Q: What does r2SCAN give for Sr2CaGa8(110) in Immm?
A: The surface energy γ is 0.9 J/m².